When a Cl atom (bonded to Ti; one of 2 alike) of intact adsorbed TiCl4 on (1̄11)-oriented monoclinic HfO₂ after surface hydroxylation (2.3 × 10¹⁴ terminal and 2.3 × 10¹⁴ bridging OH groups/cm²) (adsorption density 0.76 nm⁻²) is calculated with PBEsol ΔSCF on r2SCAN+rVV10 geometries (remark: its lab check passed, but had no case like this; a bond of the surface opens), the Cl 2p3/2 XPS peak position on a binding-energy scale zeroed at the adsorbate-free surface's vacuum level and calibrated with one measured line is 203.69 eV.